| Formula | Space group | System | Theory | Result |
|---|---|---|---|---|
| Cs2PbSi | I-42d | - | r2SCAN meta-GGA | formation energy per atom -0.27 eV/atom |
| AlCr4LiO8 | F-43m, #216 | (100) facet | r²SCAN+U | specific surface energy 1.28 J/m2 |
| AgAlK2Sb2 | Ibam, #72 | temperature: 300 | Boltzmann equation in r²SCAN | mean phonon Γ/ω at 300 K (r2SCAN BTE) 18.10 % |
| Ca2Ge2Mg | P4/mbm, #127 | - | r2SCAN meta-GGA | lowest plasma frequency ωp along any direction 2.77 eV; maximum plasma frequency over all directions 3.12 eV; ωp,a 2.77 eV; Drude plasma frequency for E ∥ b 2.77 eV; plasma frequency along the c axis 3.12 eV; r.m.s. velocity on the Fermi surface 4.29 10⁵ m/s |
| B6OsReRu | P-3m1, #164 | - | Meep, on r²SCAN | wire-grid polarizer extinction ratio at 248 nm 39.4 dB; WGP transmittance at 248 nm 42 % |
| Mg7NiO8 | R-3m, #166 | - | r²SCAN+U | theoretical density 3.99 g/cc; signed distance to the hull of all other phases (positive above) 6 meV atom⁻¹ |
| orthorhombic copper(II) telluride | - | - | r²SCAN+D4 | total magnetic moment per atom 0.00 μB/atom |
| AsO4RuTeTh3 | P4/nmm, #129 | non-spin-polarized | r2SCAN meta-GGA | formation energy per atom -2.96 eV/atom |